Simulation summary

compound, case, theory, work function of the adsorbate-covered surface [eV]
bare (0001)-oriented ruthenium surface, "intact adsorbed hexafluorobutadiene, θ = 0.99 nm⁻²", r2SCAN on r2SCAN+rVV10 geometries, 5.63
bare (111)-oriented iridium surface, "intact adsorbed AlCl3, θ = 0.98 nm⁻²", r2SCAN on r2SCAN+rVV10 geometries, 5.89